First-principles data

- rutile tin(IV) oxide, S substitutional on O (S_O), charge +1, spin 1/2, about C2v symmetry, nucleus: Sn with 5 O at 1.91 to 2.08 Å and 1 S at 2.36 Å, 2.36 Å from the atom with the most spin: r²SCAN on HSE06 geometries (remark: this charge is never the stable one; the isotropic part lacks core polarization) isotropic ¹¹⁹Sn hyperfine coupling constant A_iso 103 MHz, axial component b of the tin-119 hyperfine tensor (A∥ = A_iso + 2b) 3.83 MHz
- hexagonal lanthanum sesquioxide, Sn substitutional on La (Sn_La), charge -2, spin 1/2, about C1 symmetry, nucleus: Sn with 3 O at 2.27 to 2.31 Å, part of the defect and with the most spin: DD-PBE0 on HSE06 geometries (remark: this charge is never the stable one; the isotropic part lacks core polarization) isotropic ¹¹⁹Sn hyperfine coupling constant A_iso 846 MHz, axial component b of the tin-119 hyperfine tensor (A∥ = A_iso + 2b) -402 MHz
- wurtzite zinc monoxide, Cu–Sn complex (Cu_Zn–Sn_Zn), charge +2, spin 1/2, about C1 symmetry, nucleus: Sn with 4 O at 1.95 to 1.96 Å, part of the defect, 3.49 Å from the atom with the most spin: DD-PBE0 on HSE06 geometries (remark: rough, as it's sensitive to the k-mesh; the isotropic part lacks core polarization) isotropic ¹¹⁹Sn hyperfine coupling constant A_iso 7.01 MHz, axial component b of the tin-119 hyperfine tensor (A∥ = A_iso + 2b) -0.72 MHz
- baddeleyite-type hafnium(IV) oxide, Mg–Sn complex (Mg_Hf–Sn_Hf), charge -1, spin 1/2, about C1 symmetry, nucleus: Sn with 7 O at 2.04 to 2.36 Å, part of the defect, 2.21 Å from the atom with the most spin: DFT-HSE06 (remark: this charge is never the stable one; the isotropic part lacks core polarization) isotropic ¹¹⁹Sn hyperfine coupling constant A_iso 117 MHz, axial component b of the tin-119 hyperfine tensor (A∥ = A_iso + 2b) 4.64 MHz